DFT results

Compound; Case; Theory; Remark; Result
amorphous HfO2 with 6.7 OH per nm²; "tetrakis(dimethylamido)hafnium adsorbed on a full inhibitor layer of butanoic acid (bound by nPrCOOH + OH* → C4H7O2* + H2O; 5.0 per nm²), 1.19 nm² cell"; transition-state theory on r²SCAN+rVV10; "not checked against measurements; one patch of a glass that a learned potential made; with estimated vibrations"; base-10 logarithm of the rate constant for desorption of the intact molecule in s⁻¹ at 150 °C 12.1
clean TiN(100); "reaction [C4H9S]* + Ru(cymene)(chd) → [C4H9S]Ru(cymene)* + chd (Ru(cymene)(chd) = (1,3-cyclohexadiene)(p-cymene)ruthenium) at a full inhibitor layer of butanethiol (bound by BuSH → C4H9S* + ½ H2; 5.6 per nm²), 1.78 nm² supercell"; rev-vdW-DF2//r²SCAN+rVV10; "not checked against measurements; from a constrained structure, not a true saddle; its electronic state is in doubt; the reference layer relaxed to a lower form"; "transition-state energy relative to the separated reactants 6.47 eV; activation barrier from the adsorbed state 6.96 eV"
a-SiO2 slab with 4.1 surface OH per nm²; "Si(NCO)4 adsorbed on a full inhibitor layer of (dimethylamino)trimethylsilane (bound by SiMe3(NMe2) + H* → SiC3H9* + C2H7N; 2.8 per nm²), 1.45 nm² supercell"; HSE06-D3(BJ)//r²SCAN+rVV10; "not checked against measurements; one patch of a glass that a learned potential made; the slab has a lower form"; molecular adsorption energy (negative if bound) -0.77 eV
bare Ru(0001); "reaction Mn(EtCp)2 → C14H17Mn* + H* (by C-H scission; Mn(EtCp)2 = bis(ethylcyclopentadienyl)manganese), 1.01 nm² cell, gas at 10 Pa"; transition-state theory on rev-vdW-DF2//r²SCAN+rVV10; "this method missed its lab check on sticking probabilities; crowded by its periodic images; the adsorbed molecule has a nearly broken bond"; "Arrhenius E_a of the reaction from the adsorbed state at 250 °C 0.19 eV; log10(k/s⁻¹) from the adsorbed state at 250 °C 11.2"